First-principles data

Q: What does r2SCAN give for Cu$_3$Sn (Pnma, No. 62)?
A: The density is 8.78 g/cm³, the energy above competing phases is 72 meV/atom, the cohesive energy is 3.65 eV/atom and the states at Fermi level is 0.24 per eV per atom.
As measured, Cu3Sn (orthorhombic Cu3Ti type, Pmmn) has a density of 8.9 g/cm³.

Task: estimate the r2SCAN result for Ag$_2$HgPtTh$_2$ (P$\bar{6}$m2, No. 187).
Answer: net moment 0.0 μB per atom